First-principles data

* AlIn3Si2S2 (C2): LDA (remark: doubtful: it includes the strain energy of another functional's geometry) enthalpy of mixing ΔH_mix from the I-42d end members Al2SiS and In2SiS -7.081 meV/atom